First-principles data

## atomic Cl on the Si-terminated tetragonal MoSi2(112) surface, Cl coverage 1.2 atoms/nm², lowest-energy site
rev-vdW-DF2 results
z(Cl) − z(top atoms of clean surface): 2.23 Å
distance between Cl and the closest Si atom: 2.11 Å
Bader net atomic charge Q(Cl): -0.72 e

## substitutional Cl on the Ta site 3.3 Å below the N-terminated ε-TaN(10-11) surface
rev-vdW-DF2 results
z(Cl) − z(top atoms of clean surface): -2.65 Å
shift of Cl from its lattice site: 0.78 Å
distance between Cl and the closest Ta atom: 2.28 Å
distance between Cl and the closest N atom: 2.41 Å
Bader net atomic charge Q(Cl): -0.51 e
largest shift in a host atom's position: 0.33 Å

## Cl_Ta defect 3.3 Å beneath the Si-terminated (10-12) surface of TaSi2, Cl does not stay on-site when relaxed
rev-vdW-DF2 results
remark: a host atom moved far off its site; metastable, as a structure with a displaced host atom lies over 1 eV lower
z(Cl) − z(top atoms of clean surface): -2.56 Å
shift of Cl from its lattice site: 1.16 Å
distance between Cl and the closest Si atom: 2.41 Å
distance between Cl and the closest Ta atom: 2.58 Å
Bader net atomic charge Q(Cl): -0.75 e
largest shift in a host atom's position: 1.42 Å

## Cl in place of one Si atom in the top plane of the Si/Ti-terminated C54-TiSi2(131) surface, shortest axis a, longest axis c, chlorine relaxes out of the lattice site
rev-vdW-DF2 results
z(Cl) − z(top atoms of clean surface): 1.51 Å
shift of Cl from its lattice site: 2.17 Å
distance between Cl and the closest Ti atom: 2.41 Å
Bader net atomic charge Q(Cl): -0.67 e
largest shift in a host atom's position: 0.14 Å